transition-state theory on HSE06-D3(BJ)//r²SCAN+rVV10 with a CCSD(T) cluster correction run on α-cristobalite SiO2(101) with 4.9 single silanols per nm², reaction O-GaMe2* + N2O → O-GaMe(OMe)* + N2 (oxidant's insertion; following O-H* + GaMe3 → O-GaMe2* + CH4; the grafted Ga is bonded to one O and one OH of the surface), 1.63 nm² cell (remark: not checked against measurements) finished: log10(kf/s⁻¹) at 300 °C starting from the adsorbed pre-reaction complex = -5.5, log10(kf/s⁻¹) at 400 °C starting from the adsorbed pre-reaction complex = -2.8